* amorphous HfO<sub>2</sub> surface with 6.7 OH groups per nm², band of the Hf-O stretch of OH bonded to Hf and Mo (mixed with the skeletal bend at Mo bonded to Cl and four O; Hf-O stretch of O bonded to Hf and Mo; one mode per cell) at the reacting site after the step O-H* + MoO2Cl2 → O-MoO2Cl* + HCl, A<sub>cell</sub> = 1.2 nm²: r2SCAN+rVV10 (remark: one small patch, and a learned potential made the glass; the product may have lower forms) mean length of the stretching bonds 2.214 Å, Cartesian force constant between the bond's two atoms (along the bond) 4.1 eV/Å²
* addition channel of the gas-phase CrO<sub>2</sub>Cl<sub>2</sub> + BCl<sub>3</sub> reaction leading to CrO(BCl<sub>2</sub>O)Cl<sub>3</sub>: CCSD(T)//ωB97X-D3(BJ) (remark: not checked against measurements; part of the path wasn't followed, so the barrier may be higher; its basis overbinds saddles with such heavy atoms, so the barrier is probably too low) transition-state enthalpy at 298 K (relative to the separated reactants, singlet path, step 2 of 2) 65.8 kJ/mol